{"compound": "Ni₂LuB₂C", "space_group": "I4/mmm, no. 139", "system": "structure optimized with r2SCAN", "method": "r2SCAN + spin-orbit coupling + Boltzmann transport with a constant mean free path", "remark": "the same calculation in r2SCAN missed its lab check", "apparent carrier density from the size of the mean Hall coefficient at 295 K [×10²² cm⁻³]": 2.55, "Hall mobility at 295 K per nm of mean free path [cm²/(V s)]": 2.46}
{"compound": "InAu₅K₃", "space_group": "Imma, no. 74", "system": "r2SCAN-relaxed structure, a < c < b", "method": "r2SCAN + spin-orbit coupling + Boltzmann transport with a constant mean free path", "remark": "the same calculation in r2SCAN missed its lab check", "apparent carrier density from the size of the mean Hall coefficient at 295 K [×10²² cm⁻³]": 0.381, "Hall mobility at 295 K per nm of mean free path [cm²/(V s)]": 4.03}
{"compound": "TlNa₂", "space_group": "C222₁, no. 20", "system": "r2SCAN-relaxed structure, a < c < b", "method": "r2SCAN + spin-orbit coupling + Boltzmann transport with a constant mean free path", "remark": "the same calculation in r2SCAN missed its lab check; its Fermi surface is small, so slight doping could change this greatly", "apparent carrier density from the size of the mean Hall coefficient at 295 K [×10²² cm⁻³]": 0.0971, "Hall mobility at 295 K per nm of mean free path [cm²/(V s)]": 4.26}
{"compound": "CsCl-type AgLi", "space_group": "Pm3̄m, no. 221", "system": "structure optimized with r2SCAN", "method": "HSE06 + Boltzmann transport with a constant mean free path", "remark": "the same calculation in r2SCAN missed its lab check", "apparent carrier density from the size of the mean Hall coefficient at 295 K [×10²² cm⁻³]": 5.28, "Hall mobility at 295 K per nm of mean free path [cm²/(V s)]": 1.23}
{"compound": "C15 BiAu₂", "system": "structure optimized with r2SCAN", "method": "r2SCAN + Boltzmann transport with a constant mean free path", "remark": "this method missed its lab check; the bands' parts of the mean Hall coefficient nearly cancel, so unequal scattering could change even its sign", "apparent carrier density from the size of the mean Hall coefficient at 295 K [×10²² cm⁻³]": 25.1, "Hall mobility at 295 K per nm of mean free path [cm²/(V s)]": 0.110}
{"compound": "Ga₂PdLu", "space_group": "Cmcm, no. 63", "system": "r2SCAN-relaxed structure, a < c < b", "method": "HSE06 + Boltzmann transport with a constant mean free path", "remark": "the same calculation in r2SCAN missed its lab check", "apparent carrier density from the size of the mean Hall coefficient at 295 K [×10²² cm⁻³]": 1.58, "Hall mobility at 295 K per nm of mean free path [cm²/(V s)]": 2.59}
{"compound": "Ga₂Nb₃", "space_group": "P4/mbm, no. 127", "system": "structure optimized with r2SCAN", "method": "r2SCAN + Boltzmann transport with a constant mean free path", "remark": "this method missed its lab check; so anisotropic that a polycrystal's value can lie far from the mean", "apparent carrier density from the size of the mean Hall coefficient at 295 K [×10²² cm⁻³]": 2.15, "Hall mobility at 295 K per nm of mean free path [cm²/(V s)]": 1.62}
{"compound": "rock-salt TiN", "space_group": "Fm3̄m, no. 225", "system": "structure optimized with r2SCAN", "method": "PBEsol + Boltzmann transport with a constant mean free path", "remark": "the same calculation in r2SCAN missed its lab check", "apparent carrier density from the size of the mean Hall coefficient at 295 K [×10²² cm⁻³]": 7.14, "Hall mobility at 295 K per nm of mean free path [cm²/(V s)]": 1.45}
{"compound": "Ni₂HfSi₂", "space_group": "I4/mmm, no. 139", "system": "structure optimized with r2SCAN", "method": "HSE06 + Boltzmann transport with a constant mean free path", "remark": "the same calculation in r2SCAN missed its lab check", "apparent carrier density from the size of the mean Hall coefficient at 295 K [×10²² cm⁻³]": 8.94, "Hall mobility at 295 K per nm of mean free path [cm²/(V s)]": 0.711}
{"compound": "Lu₅Si₃C", "space_group": "P6₃/mcm, no. 193", "system": "structure optimized with r2SCAN", "method": "r2SCAN + Boltzmann transport with a constant mean free path", "remark": "this method missed its lab check; so anisotropic that a polycrystal's value can lie far from the mean", "apparent carrier density from the size of the mean Hall coefficient at 295 K [×10²² cm⁻³]": 1.02, "Hall mobility at 295 K per nm of mean free path [cm²/(V s)]": 2.31}
{"compound": "Nb₂Se", "space_group": "C2/m, no. 12", "system": "r2SCAN-optimized geometry with lattice parameters b < c < a", "method": "PBEsol + Boltzmann transport with a constant mean free path", "remark": "the same calculation in r2SCAN missed its lab check", "apparent carrier density from the size of the mean Hall coefficient at 295 K [×10²² cm⁻³]": 1.02, "Hall mobility at 295 K per nm of mean free path [cm²/(V s)]": 2.40}
{"compound": "Ba₂N", "space_group": "R3̄m, no. 166", "system": "structure optimized with r2SCAN", "method": "r2SCAN + spin-orbit coupling + Boltzmann transport with a constant mean free path", "remark": "the same calculation in r2SCAN missed its lab check; without dispersion, so weakly bound layers or chains may lie too far apart; so anisotropic that a polycrystal's value can lie far from the mean", "apparent carrier density from the size of the mean Hall coefficient at 295 K [×10²² cm⁻³]": 0.488, "Hall mobility at 295 K per nm of mean free path [cm²/(V s)]": 3.26}
{"compound": "1T-Nb₂CS₂", "system": "structure optimized with r2SCAN", "method": "r2SCAN + Boltzmann transport with a constant mean free path", "remark": "this method missed its lab check; without dispersion, so weakly bound layers or chains may lie too far apart; so anisotropic that a polycrystal's value can lie far from the mean; numerically unsure, as it hardly conducts in one direction", "apparent carrier density from the size of the mean Hall coefficient at 295 K [×10²² cm⁻³]": 1.41}
{"compound": "Pb2Bi2Te5", "space_group": "P-3m1", "system": "r2SCAN structure", "method": "LAK + Boltzmann transport with a constant mean free path", "remark": "the same calculation in r2SCAN missed its lab check; without dispersion, so weakly bound layers or chains may lie too far apart; its Fermi surface is small, so slight doping could change this greatly; it has a gap, or nearly one, in some functional, so may be no metal; so anisotropic that a polycrystal's value can lie far from the mean", "apparent carrier density from the size of the mean Hall coefficient at 295 K [×10²² cm⁻³]": 0.0228, "Hall mobility at 295 K per nm of mean free path [cm²/(V s)]": 6.74}
{"compound": "SnRhZr", "space_group": "P6̄2m, no. 189", "system": "structure optimized with r2SCAN", "method": "HSE06 + Boltzmann transport with a constant mean free path", "remark": "the same calculation in r2SCAN missed its lab check; so anisotropic that a polycrystal's value can lie far from the mean; numerically unsure, as it hardly conducts in one direction", "apparent carrier density from the size of the mean Hall coefficient at 295 K [×10²² cm⁻³]": 0.237}
{"compound": "Zn₇Nb₆", "space_group": "R3̄m, no. 166", "system": "structure optimized with r2SCAN", "method": "r2SCAN + Boltzmann transport with a constant mean free path", "remark": "this method missed its lab check; the bands' parts of the mean Hall coefficient nearly cancel, so unequal scattering could change even its sign", "apparent carrier density from the size of the mean Hall coefficient at 295 K [×10²² cm⁻³]": 1.02, "Hall mobility at 295 K per nm of mean free path [cm²/(V s)]": 1.93}
{"compound": "TaSe₃", "space_group": "P2₁/m, no. 11", "system": "after r2SCAN structural relaxation, unit cell with b < a < c", "method": "HSE06 + Boltzmann transport with a constant mean free path", "remark": "the same calculation in r2SCAN missed its lab check; without dispersion, so weakly bound layers or chains may lie too far apart; its Fermi surface is small, so slight doping could change this greatly; the mean Hall coefficient's sign depends on the scattering that is assumed; so anisotropic that a polycrystal's value can lie far from the mean", "apparent carrier density from the size of the mean Hall coefficient at 295 K [×10²² cm⁻³]": 0.0273, "Hall mobility at 295 K per nm of mean free path [cm²/(V s)]": 3.16}
{"compound": "rock-salt YS", "system": "structure optimized with r2SCAN", "method": "r2SCAN + spin-orbit coupling + Boltzmann transport with a constant mean free path", "remark": "the same calculation in r2SCAN missed its lab check", "apparent carrier density from the size of the mean Hall coefficient at 295 K [×10²² cm⁻³]": 2.99, "Hall mobility at 295 K per nm of mean free path [cm²/(V s)]": 2.08}
{"compound": "Pd₂BaSb₂", "space_group": "P4/nmm, no. 129", "system": "structure optimized with r2SCAN", "method": "HSE06 + Boltzmann transport with a constant mean free path", "remark": "the same calculation in r2SCAN missed its lab check; so anisotropic that a polycrystal's value can lie far from the mean", "apparent carrier density from the size of the mean Hall coefficient at 295 K [×10²² cm⁻³]": 18.2, "Hall mobility at 295 K per nm of mean free path [cm²/(V s)]": 0.197}
{"compound": "PdHfGe", "space_group": "P2₁/m, no. 11", "system": "after r2SCAN structural relaxation, unit cell with b < a < c", "method": "PBEsol + Boltzmann transport with a constant mean free path", "remark": "the same calculation in r2SCAN missed its lab check; so anisotropic that a polycrystal's value can lie far from the mean", "apparent carrier density from the size of the mean Hall coefficient at 295 K [×10²² cm⁻³]": 0.766, "Hall mobility at 295 K per nm of mean free path [cm²/(V s)]": 1.65}
{"compound": "TaCoB2", "space_group": "Pnma", "system": "r2SCAN structure, axes b < a < c", "method": "HSE06 + Boltzmann transport with a constant mean free path", "remark": "the same calculation in r2SCAN missed its lab check", "apparent carrier density from the size of the mean Hall coefficient at 295 K [×10²² cm⁻³]": 0.614, "Hall mobility at 295 K per nm of mean free path [cm²/(V s)]": 2.77}
{"compound": "K3Au5Pb", "space_group": "Imma", "system": "r2SCAN structure, axes a < c < b", "method": "LAK + Boltzmann transport with a constant mean free path", "remark": "the same calculation in r2SCAN missed its lab check; so anisotropic that a polycrystal's value can lie far from the mean", "apparent carrier density from the size of the mean Hall coefficient at 295 K [×10²² cm⁻³]": 0.247, "Hall mobility at 295 K per nm of mean free path [cm²/(V s)]": 5.90}
{"compound": "ZnHf₂", "space_group": "I4/mmm, no. 139", "system": "structure optimized with r2SCAN", "method": "r2SCAN + spin-orbit coupling + Boltzmann transport with a constant mean free path", "remark": "the same calculation in r2SCAN missed its lab check", "apparent carrier density from the size of the mean Hall coefficient at 295 K [×10²² cm⁻³]": 2.03, "Hall mobility at 295 K per nm of mean free path [cm²/(V s)]": 2.37}
{"compound": "LaAuAl3", "space_group": "I4mm", "system": "r2SCAN structure", "method": "HSE06 + Boltzmann transport with a constant mean free path", "remark": "the same calculation in r2SCAN missed its lab check", "apparent carrier density from the size of the mean Hall coefficient at 295 K [×10²² cm⁻³]": 1.62, "Hall mobility at 295 K per nm of mean free path [cm²/(V s)]": 1.69}